First-principles data

Calculations on Li6Sr4TaNbN8 [C2] with PET-MAD-S 1.6 (machine-learned potential) yield a lowest ω_opt(Γ) (< 0 if imaginary) of 56.77 cm^-1. With r²SCAN+D3(BJ), we obtain for Mo2SSe3 [P3m1] (biaxial ε∥ = -3%, (0001) plane) a lowest ω_opt(Γ) (< 0 if imaginary) of 28.45 cm^-1. With SevenNet-0 (machine-learned potential), we obtain for PbSnHgSe3 [Imm2] a lowest ω_opt(Γ) (< 0 if imaginary) of -54.67 cm^-1. With r²SCAN+D3(BJ), we obtain for C6H2Cl2O4 [P2_1/c] a lowest ω_opt(Γ) (< 0 if imaginary) of 65.42 cm^-1. Calculations on Sc2CuIn3 [P3m1] with DFT (PBEsol) yield a lowest ω_opt(Γ) (< 0 if imaginary) of 82.71 cm^-1. With PET-OMat-S (machine-learned potential), we obtain for LaPd4Al3 [C2/m] a lowest ω_opt(Γ) (< 0 if imaginary) of 73.38 cm^-1. With PET-OMat-S (machine-learned potential), we obtain for MnFe2Pb3 [Cmmm] a lowest ω_opt(Γ) (< 0 if imaginary) of 27.78 cm^-1. Calculations on YHgPb [P6_3mc] with hybrid DFT (HSE06) yield a lowest ω_opt(Γ) (< 0 if imaginary) of -30.67 cm^-1. Calculations on Mn2B2Ga [Cmmm] with PET-OMat-S (machine-learned potential) yield a lowest ω_opt(Γ) (< 0 if imaginary) of 150.7 cm^-1. Calculations on C10Br8N2 [P21/c] (at 1 GPa) with rVV10 yield a lowest ω_opt(Γ) (< 0 if imaginary) of 24.02 cm^-1. With hybrid DFT (HSE06), we obtain for YCo2Mg3 [P6/mmm] a lowest ω_opt(Γ) (< 0 if imaginary) of 86.14 cm^-1. Calculations on chlorogermane [Cmc2_1] (pressurized to 4 GPa) with HSE06+D3 yield a lowest ω_opt(Γ) (< 0 if imaginary) of 66.49 cm^-1.